DFT results

At the r2SCAN+rVV10 level, SiMe3Cl adsorbed on bare anatase TiO2(001) (coverage 0.78 × 10¹⁴ cm⁻², molecular state) (remark: the real surface's reconstruction is left out; the surface is metastable, as it has a lower form; at best metastable, as a reacted form is lower in r2SCAN+rVV10) shows a shortest bond from adsorbate Cl to surface Ti of 2.67 Å and a largest change in Si-Cl bond length on adsorption of 0.058 Å. At the r2SCAN+rVV10 level, SiHCl3 on the Ti-ended clean TiN(111) slab (coverage 1.08 × 10¹⁴ cm⁻², molecular state) (remark: the slab's magnetism is unchecked; the slab's magnetism is probably much exaggerated; at best metastable, as a reacted form is lower in r2SCAN+rVV10) shows a shortest bond from adsorbate Cl to surface Ti of 2.67 Å, a largest change in Si-Cl bond length on adsorption of 0.027 Å and a largest change in Si-H bond length on adsorption of 0.008 Å.